PBE+D3(BJ) gives the (11-20) surface of ordered AlP0.5As0.5 (space group R3m) (7.9 Å film) (remark: doubtful: it includes the strain energy of another functional's geometry) a surface energy of 1.0 J/m2.